Simulation summary

r2SCAN predicts that orthorhombic MoNiGa (space group Imma) has a R(450 nm) of 56 %, a R(550 nm) of 58 %, a R(633 nm) of 60 % and a R(650 nm) of 60 %.
r2SCAN gives rhombohedral Li$_{3}$SrOsN$_{3}$ (space group R$\bar{3}$) a magnitude of the spin contribution to the osmium magnetic moment in the presence of SOC of 0.36 Bohr magnetons.
r2SCAN gives monoclinic KUO$_{2}$(NO$_{3}$)$_{3}$ (space group C2/c) an elastic stiffness C46 of -2.5 GPa.
r2SCAN predicts that Na3NpO4(OH)2 (space group Fdd2) has a G of 15.3 GPa, a Young's modulus of 40.8 GPa, a Poisson's coefficient ν of 0.33, a mass density of 4.42 g/cm^3, a K of 39.6 GPa and an A^U of 0.68.
r²SCAN+rVV10 predicts that C15H19NO2 (space group P-1) has an avg. Bader vol. (C) of 7.9 Å^3, an avg. Bader vol. (H) of 6.4 Å^3, an avg. Bader vol. (O) of 16.2 Å^3 and an avg. Bader vol. (N) of 10.9 Å^3.
r²SCAN+rVV10 gives monoclinic Y$_{4}$GeAsTe$_{2}$ (space group P2/m) an orbital-resolved DOS at E$_{F}$ for Y 4d (eV⁻¹ per Y atom) of 0.43, an orbital-resolved DOS at E$_{F}$ for Ge 4s (eV⁻¹ per Ge atom) of 0.002, an orbital-resolved DOS at E$_{F}$ for Ge 4p (eV⁻¹ per Ge atom) of 0.081, an orbital-resolved DOS at E$_{F}$ for As 4s (eV⁻¹ per As atom) of 0.002, an orbital-resolved DOS at E$_{F}$ for As 4p (eV⁻¹ per As atom) of 0.049 and an orbital-resolved DOS at E$_{F}$ for Te 5s (eV⁻¹ per Te atom) of 0.002.
r2SCAN gives orthorhombic TiNi$_{4}$Zn$_{3}$ (space group Pmma) a R(450 nm) of 55 %, a R(550 nm) of 57 %, a R(633 nm) of 55 % and a R(650 nm) of 55 %.
r²SCAN+rVV10 predicts that C10H8HgI2N2S2 (space group C2/c) has a heat of formation of -0.01 eV/atom.